crystal  space group  experiment  functional  result
YbPuO4  R-3m, No. 166  -  r²SCAN  magnetic polarization J 0.32 T
Fe2PdPt8  C2/m, No. 12  -  r²SCAN  magnetic polarization J 0.68 T; Fermi-level spin polarization -21 %
Mn3Nb(PO4)6  R3, No. 146  -  r2SCAN+U  magnetic polarization J 0.055 T; Fermi-level spin polarization 94 %
Y3Zn3Al2  Cmcm, No. 63  -  r²SCAN  magnetic polarization J 0.029 T; Fermi-level spin polarization 35 %
Cs3Ce3ThSe8  R-3m, No. 166  -  r2SCAN+rVV10  magnetic polarization J 0.021 T
Fe2Pd3Cu3  Immm, No. 71  -  r²SCAN  magnetic polarization J 0.74 T; Fermi-level spin polarization -44 %
Sr3NiFe2O9  P-3m1, No. 164  -  r2SCAN+U  magnetic polarization J 0.58 T; Fermi-level spin polarization -37 %
iron carbide  R-3c, No. 167  Fe3C (Pnma): saturation magnetisation = 1.24 T (293 K)  r²SCAN  magnetic polarization J 1.99 T; Fermi-level spin polarization -55 %